Computed values

O-vacancy defect near the interface of an amorphous La2O3 film on amorphous SiO2, 1.2 Å into the amorphous SiO2 from interface 1, total charge 0, reaction: Si-Si + HF → Si-F + H-Si by r2SCAN + harmonic transition-state theory (remark: one path at one site in one model; may include a change elsewhere in the stack; the products have a lower arrangement; only H's modes are counted; no tunnelling; not checked against measurements) => reverse H/D kinetic isotope effect at 125 °C 2.5, reverse H/D kinetic isotope effect at 400 °C 1.8
Si dangling bond back-bonded to two O atoms and one Si atom near the SiO2/Si0.75Ge0.25(110) interface (Si0.75Ge0.25 strained to Si), 1.4 Å into the amorphous SiO2 from interface 1, total charge 0, reaction: Si-F + H2O → Si-OH + HF by r2SCAN + harmonic transition-state theory (remark: one path at one site in one model; an end point may not be fully relaxed; more than one step, with one saddle converged; only H's modes are counted, with one too many at the saddle; no tunnelling; not checked against measurements) => reverse H/D kinetic isotope effect at 125 °C 1.8, reverse H/D kinetic isotope effect at 400 °C 1.4